Simulation summary

1. HfZrTi2O8 in I-4, neutral Cu interstitial, 24-atom cell, from the pure elements: SevenNet-l3i5 (machine-learned potential) formation energy E_f 3.79 eV
2. ScTaC2 in R-3m, W substituting for Ta, 1 in 7: r²SCAN mean density of states in a window of roughly ±0.4 eV centred on E_F 0.148 states/eV per atom
3. Ti3Co3SiGe2 in P-6: PBE magnetic moment 0.06 μ_B/atom
4. TaNb2C3 in P-3m1: PET-OMat-S (machine-learned potential) bulk modulus B_0 294 GPa